{"compound": "(100) silicon substrate, originally bare with buckled dimers in a p(2×2) pattern, that has taken up 6.8 × 10¹⁴ Br atoms cm⁻²", "system": "recoil ejection of Br from the surface, kick along the outward normal to the Br atom, which has 1 Br-Si bond to the surface and is outermost, 1.18 nm² cell at 0 K", "method": "r2SCAN molecular dynamics", "remark": "this method missed its lab check on differences between elements' cohesive energies; from the kinematics of one elastic head-on hit from behind, so not a sputtering threshold", "lowest helium-ion bombardment energy capable of producing the threshold recoil [eV]": 26.2, "lowest neon-ion bombardment energy capable of producing the threshold recoil [eV]": 7.40, "lowest argon-ion bombardment energy capable of producing the threshold recoil [eV]": 5.36, "lowest krypton-ion bombardment energy capable of producing the threshold recoil [eV]": 4.77, "lowest xenon-ion bombardment energy capable of producing the threshold recoil [eV]": 5.07, "electron beam energy at the knock-on threshold [keV]": 151}